## Mg2CdO3 [P-3m1], at 600 K
r2SCAN meta-GGA results
lattice thermal conductivity: 5.0 W/mK
lattice thermal conductivity κ<sub>pure</sub> of isotopically pure material: 5.0 W/mK
lattice thermal conductivity κ<sub>L</sub> for 100 nm grains: 4.1 W/mK
lattice component of thermal diffusivity: 1.3 mm²/s
volumetric specific heat at constant volume: 3.70 MJ/(m³ K)
anharmonic phonon linewidth as a percentage of phonon frequency (weighted by heat capacity): 4.6

## Ba<sub>2</sub>CoSi<sub>2</sub>O<sub>7</sub> [P-42<sub>1</sub>m], absolute temperature 600 K
r2SCAN+U results
lattice thermal conductivity: 1.6 W/mK
lattice thermal conductivity κ<sub>pure</sub> of isotopically pure material: 1.6 W/mK
lattice thermal conductivity κ<sub>L</sub> for 100 nm grains: 1.3 W/mK
lattice component of thermal diffusivity: 0.67 mm²/s
volumetric specific heat at constant volume: 2.43 MJ/(m³ K)
anharmonic phonon linewidth as a percentage of phonon frequency (weighted by heat capacity): 5.0

## TlAcI [R-3m], at 600 K
r2SCAN+rVV10 results
a-axis phonon thermal conductivity κ<sub>ph</sub>: 1.3 W/mK
lattice thermal conductivity along the b axis: 1.3 W/mK
lattice thermal conductivity along [001]: 0.31 W/mK

## TaVO4 [I41md], at 300 K
r2SCAN+U results
lattice thermal conductivity: 11 W/mK
lattice thermal conductivity κ<sub>pure</sub> of isotopically pure material: 11 W/mK
lattice thermal conductivity κ<sub>L</sub> for 100 nm grains: 6.7 W/mK
lattice component of thermal diffusivity: 4.0 mm²/s
volumetric specific heat at constant volume: 2.81 MJ/(m³ K)
anharmonic phonon linewidth as a percentage of phonon frequency (weighted by heat capacity): 1.7

## OsAl2 [I4/mmm], at 600 K
r2SCAN meta-GGA results
a-axis phonon thermal conductivity κ<sub>ph</sub>: 11 W/mK
lattice thermal conductivity along the b axis: 11 W/mK
lattice thermal conductivity along [001]: 11 W/mK

## BaSrZn<sub>2</sub>O<sub>2</sub>Te<sub>2</sub> [P3m1], absolute temperature 300 K
r2SCAN meta-GGA results
a-axis phonon thermal conductivity κ<sub>ph</sub>: 5.1 W/mK
lattice thermal conductivity along the b axis: 5.1 W/mK
lattice thermal conductivity along [001]: 1.6 W/mK

## LaMg<sub>2</sub>H<sub>7</sub> [P4<sub>1</sub>2<sub>1</sub>2], absolute temperature 300 K
r2SCAN meta-GGA results
lattice thermal conductivity: 6.0 W/mK
lattice thermal conductivity κ<sub>pure</sub> of isotopically pure material: 6.1 W/mK
lattice thermal conductivity κ<sub>L</sub> for 100 nm grains: 3.9 W/mK
lattice component of thermal diffusivity: 3.1 mm²/s
volumetric specific heat at constant volume: 1.97 MJ/(m³ K)
anharmonic phonon linewidth as a percentage of phonon frequency (weighted by heat capacity): 2.8

## OsPS [P2<sub>1</sub>/c], absolute temperature 300 K
r2SCAN meta-GGA results
a-axis phonon thermal conductivity κ<sub>ph</sub>: 40 W/mK
lattice thermal conductivity along the b axis: 38 W/mK
lattice thermal conductivity along [001]: 44 W/mK

## ZnWO<sub>4</sub> [P2/c], absolute temperature 600 K
r2SCAN meta-GGA results
a-axis phonon thermal conductivity κ<sub>ph</sub>: 2.5 W/mK
lattice thermal conductivity along the b axis: 1.6 W/mK
lattice thermal conductivity along [001]: 3.4 W/mK

## NaSrAs [P-62m], absolute temperature 600 K
r2SCAN+rVV10 results
lattice thermal conductivity: 1.4 W/mK
lattice thermal conductivity κ<sub>pure</sub> of isotopically pure material: 1.4 W/mK
lattice thermal conductivity κ<sub>L</sub> for 100 nm grains: 1.2 W/mK
lattice component of thermal diffusivity: 0.90 mm²/s
volumetric specific heat at constant volume: 1.54 MJ/(m³ K)
anharmonic phonon linewidth as a percentage of phonon frequency (weighted by heat capacity): 3.0

## rock-salt SrSe [Fm-3m], at 300 K
r2SCAN+rVV10 results
lattice thermal conductivity: 18 W/mK
lattice thermal conductivity κ<sub>pure</sub> of isotopically pure material: 19 W/mK
lattice thermal conductivity κ<sub>L</sub> for 100 nm grains: 11 W/mK
lattice component of thermal diffusivity: 13 mm²/s
volumetric specific heat at constant volume: 1.32 MJ/(m³ K)
anharmonic phonon linewidth as a percentage of phonon frequency (weighted by heat capacity): 0.66

## GaF<sub>3</sub> [Cmcm], absolute temperature 300 K
r2SCAN meta-GGA results
lattice thermal conductivity: 5.6 W/mK
lattice thermal conductivity κ<sub>pure</sub> of isotopically pure material: 5.6 W/mK
lattice thermal conductivity κ<sub>L</sub> for 100 nm grains: 4.3 W/mK
lattice component of thermal diffusivity: 2.3 mm²/s
volumetric specific heat at constant volume: 2.49 MJ/(m³ K)
anharmonic phonon linewidth as a percentage of phonon frequency (weighted by heat capacity): 2.2